HSE06 hybrid DFT run on w-Al0.67Sc0.33N:B with B at 2.08% of cation sites, fully relaxed Al31Sc16BN48 supercell, one special quasi-random structure (remark: the same calculation in r2SCAN+rVV10 missed its lab check) finished: electromechanical coupling coefficient k_t² = 22.8 %
r2SCAN meta-GGA run on wurtzite GaN co-doped with Ca (16.7% of cation sites) and Ti (16.7% of cation sites), (0001) epitaxial film, 0% biaxial strain, alloy modeled by one Ga32Ca8Ti8N48 SQS (remark: not checked against measurements) finished: electromechanical coupling coefficient k_t² = 3.5 %
DFT-LDA run on wurtzite AlN co-doped with Ca (8.33% of cation sites) and Si (8.33% of cation sites), (0001) epitaxial film, +3% biaxial strain, alloy modeled by one Al40Ca4Si4N48 SQS (remark: the same calculation in r2SCAN+rVV10 missed its lab check) finished: electromechanical coupling coefficient k_t² = 18.3 %
r2SCAN meta-GGA run on w-Al0.67Sc0.33N:B with B at 8.33% of cation sites, (0001) epitaxial film, -2% biaxial strain, alloy modeled by one Al28Sc16B4N48 SQS (remark: the same calculation in r2SCAN+rVV10 missed its lab check) finished: electromechanical coupling coefficient k_t² = 8.1 %
r2SCAN meta-GGA run on w-GaN:Y with Y at 33.3% of cation sites, (0001) epitaxial film, -3% biaxial strain, alloy modeled by one Ga32Y16N48 SQS (remark: not checked against measurements) finished: electromechanical coupling coefficient k_t² = 2.8 %
r2SCAN+rVV10 run on wurtzite AlN co-doped with Ca (16.7% of cation sites) and Ge (16.7% of cation sites), fully relaxed Al32Ca8Ge8N48 supercell, one special quasi-random structure (remark: this method missed its lab check) finished: electromechanical coupling coefficient k_t² = 4.7 %
DFT (PBEsol) run on w-GaN:La with La at 16.7% of cation sites, (0001) epitaxial film, +3% biaxial strain, alloy modeled by one Ga40La8N48 SQS (remark: not checked against measurements) finished: electromechanical coupling coefficient k_t² = 5.0 %
DFT-LDA run on wurtzite AlN with B on 8.33% of the cation sites, (0001) film at -2% biaxial strain, one quasi-random Al44B4N48 cell (remark: the same calculation in r2SCAN+rVV10 missed its lab check) finished: electromechanical coupling coefficient k_t² = 3.4 %
DFT-LDA run on wurtzite Al0.75Sc0.25N with La on 4.17% of the cation sites, stress-free, one quasi-random Al34Sc12La2N48 cell (remark: the same calculation in r2SCAN+rVV10 missed its lab check) finished: electromechanical coupling coefficient k_t² = 15.7 %
r2SCAN meta-GGA run on wurtzite ZnO with Li on 8.33% of the cation sites and B on 8.33% of the cation sites, stress-free, one quasi-random Zn40Li4B4O48 cell (remark: not checked against measurements) finished: electromechanical coupling coefficient k_t² = 10.2 %
DFT (PBEsol) run on ZnO (wurtzite), In content 12.5% of cation sites, compensating cation vacancies 6.25% of cation sites, fully relaxed Zn39In6O48 supercell, one special quasi-random structure (remark: not checked against measurements; the gap is narrow, which makes responses unsure) finished: electromechanical coupling coefficient k_t² = 10.1 %
r2SCAN+rVV10 run on w-GaN:Gd with Gd at 8.33% of cation sites, (0001) epitaxial film, +2% biaxial strain, alloy modeled by one Ga44Gd4N48 SQS (remark: not checked against measurements) finished: electromechanical coupling coefficient k_t² = 5.2 %